DFT results

[r2SCAN+rVV10] Ca2Ni3O8 (C2/m): density = 4.48 g/cm³, energy above competing phases = -13 meV/atom, cohesive energy = 4.95 eV/atom
[r2SCAN meta-GGA] Ti4GaC2 (R-3m): density = 5.01 g/cm³, energy above competing phases = 109 meV/atom, cohesive energy = 5.99 eV/atom, states at Fermi level = 0.41 per eV per atom
[r2SCAN meta-GGA] Bi16Sn15MoO56 (P-1): density = 8.36 g/cm³, energy above competing phases = 24 meV/atom, cohesive energy = 4.46 eV/atom
[r2SCAN meta-GGA] ordered Hf3Ge0.125Si0.875O8 (P-42m): density = 9.14 g/cm³, energy above competing phases = 55 meV/atom, cohesive energy = 7.42 eV/atom
[r2SCAN meta-GGA] Ta4WSi3 (I4/mcm): density = 13.33 g/cm³, energy above competing phases = 17 meV/atom, cohesive energy = 7.29 eV/atom, states at Fermi level = 0.60 per eV per atom
[r2SCAN meta-GGA] TiPd2 (I4/mmm): density = 9.48 g/cm³, energy above competing phases = -6 meV/atom, cohesive energy = 4.94 eV/atom, states at Fermi level = 0.65 per eV per atom
[r2SCAN+rVV10] SrGa3Ge (I4mm): density = 5.79 g/cm³, energy above competing phases = 41 meV/atom, cohesive energy = 3.44 eV/atom, states at Fermi level = 0.23 per eV per atom
[r2SCAN meta-GGA] Pr2Ni2Cd (Cmmm): density = 7.60 g/cm³, energy above competing phases = -19 meV/atom, states at Fermi level = 0.69 per eV per atom
[r2SCAN+rVV10] Cs2AgSbCl6 double perovskite: density = 3.93 g/cm³, energy above competing phases = -14 meV/atom, cohesive energy = 3.13 eV/atom
[r2SCAN meta-GGA] MgSnF6 (R-3): density = 3.99 g/cm³, energy above competing phases = -94 meV/atom, cohesive energy = 4.45 eV/atom
[r2SCAN meta-GGA] CsTeSe3 (P21/c): density = 4.67 g/cm³, energy above competing phases = -21 meV/atom, cohesive energy = 2.67 eV/atom
[r2SCAN meta-GGA] BaCu6As2 (P4/mmm): density = 7.29 g/cm³, energy above competing phases = 14 meV/atom, cohesive energy = 3.79 eV/atom, states at Fermi level = 0.33 per eV per atom
[r2SCAN meta-GGA] Ni3ZnGa3 (Ia-3d): density = 8.25 g/cm³, energy above competing phases = -14 meV/atom, cohesive energy = 3.81 eV/atom, states at Fermi level = 0.33 per eV per atom; vs experiment: density 8.01 g/cm³ (Ga4Ni3 type, X-ray diffraction)
[r2SCAN meta-GGA] CsCl-type CoBe: density = 6.62 g/cm³, energy above competing phases = 4 meV/atom, cohesive energy = 4.44 eV/atom, states at Fermi level = 0.85 per eV per atom; vs experiment: density 6.307 g/cm³ (X-ray density)
[r2SCAN meta-GGA] ZnAu2SiO4 (Pc): density = 8.12 g/cm³, energy above competing phases = 220 meV/atom, cohesive energy = 4.42 eV/atom
[r2SCAN+U] Pb2MgTeO6 (C2/m): density = 8.61 g/cm³
[DFT-LDA] YTa3N6 (Pnma): density = 10.11 g/cm³, energy above competing phases = 60 meV/atom
[r2SCAN+rVV10] Ag3TaS4 (P-43m): density = 4.83 g/cm³, energy above competing phases = 34 meV/atom, cohesive energy = 4.28 eV/atom
[r2SCAN+U] Ba7U7O24 (P1): density = 7.53 g/cm³, energy above competing phases = 51 meV/atom
[r2SCAN+U+rVV10] LiFeCl4 (P21/c): density = 2.42 g/cm³, energy above competing phases = 31 meV/atom
[r2SCANh] Cd16Be7SnO24 (Pm), non-spin-polarized: density = 6.53 g/cm³
[HSE06 hybrid DFT] TbSnO3Cl (C2/m): density = 6.11 g/cm³, energy above competing phases = 29 meV/atom
[r2SCAN meta-GGA] CaPtGe2 (Immm): density = 8.02 g/cm³, energy above competing phases = -22 meV/atom, cohesive energy = 4.67 eV/atom, states at Fermi level = 0.29 per eV per atom
[r2SCAN meta-GGA] MoSBr (F-43m): density = 5.48 g/cm³, energy above competing phases = -24 meV/atom, cohesive energy = 4.23 eV/atom